Simulation summary

| Compound | System | Method | Remark | Mean M–(μ_3-O) bond distance on the face with positive bound charge [Å] | Average Bader charge of 3-fold coordinated O on the positive polar surface [e] | Mean M–(μ_4-O) bond distance on the face with positive bound charge [Å] | Average Bader charge of 4-fold coordinated O on the positive polar surface [e] |
|---|---|---|---|---|---|---|---|
| isolated ZrO2(111) slab of 5 cation planes built from the cubic P-43m phase | at -3% biaxial strain, bare, held to its symmetry | r2SCAN+rVV10 | not checked against measurements; keeps its phase only while its symmetry is held | 2.19 | -1.35 | 2.21 | -1.35 |